Simulation summary

substitutional Al on an Ga site with added F near the amorphous Al2O3/amorphous InGaZnO4 interface, 6.3 Å into the amorphous InGaZnO4 from interface 1
functional: r2SCAN
remark: one site in one model; not checked against measurements
E_b (positive if bound) vs. interstitial F 6.3 Å into amorphous InGaZnO4, E_F at the valence band maximum of amorphous InGaZnO4: -0.57 eV

hafnia (Pca2_1), Sc_Hf center, charge +1, spin 1, about C1 symmetry, nucleus: Sc with 7 O at 2.08 to 2.28 Å, part of the defect, 2.15 Å from the atom with the most spin
functional: HSE06
remark: transition-metal guests' couplings missed their lab check; a lower, rearranged state exists; the electron may be partly the host's own
scandium-45 isotropic hyperfine constant: -11.8 MHz
anisotropic hyperfine constant b of ⁴⁵Sc (A∥ = a + 2b): 0.38 MHz